With MACE-MPA-0 (machine-learned potential), we obtain for Co4MoPt in F-43m ((001)-plane biaxial strain: +1%) a volume of 12.2 Å³/atom.
With DFT (r2SCAN), we obtain for GdKO2 in R-3m a volume of 16.6 Å³/atom.
Calculations on Cl6InTl in R-3 with DFT (r2SCAN) yield a theoretical smallest direct gap of 1.741 eV.
Calculations on Pb3S4Zn in P-43m with DFT-PBEsol yield an elastic constant C11 of 49.82 GPa, an elastic constant C12 of 43.65 GPa and an elastic constant C44 of -22.46 GPa.
With hybrid DFT (HSE06), we obtain for Li7TaO6 in R3 (+2.25% shear strain between [0001] and [11-20]) a theoretical smallest direct gap of 6.357 eV, a median energy of the optical transitions of 11.31 eV, an energy relative to the unstrained cell of 1.204 meV/atom and a shear stress of 1.876 GPa.
Calculations on BiCaNPb2 in P4/mmm with PET-OMat-S (machine-learned potential) yield a formation energy of -0.13 eV/atom.
Calculations on GeMg3Sc2 in Pm with DFT (r2SCAN) yield a mean distance from the Mg site to its 12 nearest neighbours of 3.099 Å.
Calculations on Co4PdPt3 in Cm (sheared by +1.5% between the [100] and [010] axes) with PET-OMat-S (machine-learned potential) yield a shear stress of 1.048 GPa.
With r2SCANh, we obtain for Al6AsP3Sb2 in P3m1 (at the lattice parameters of Ga6P3AsSb2) a theoretical band gap of 0.99 eV.
With vdW-DF2, we obtain for Al3Cu3Rh in R3m a volume of 14.9 Å³/atom.
With DFT (LDA), we obtain for ordered Mg0.8Zn0.2Se0.2Te0.8 in Cm ((001)-plane biaxial strain: +0.75%) (remark: doubtful) a hole mass (harmonic mean over directions) of 0.400 m_e.
With LAK, we obtain for ordered SrPd2As1.5Sb0.5 in P-4m2 (remark: doubtful: it includes the strain energy of another functional's geometry) a formation energy of -0.69 eV/atom.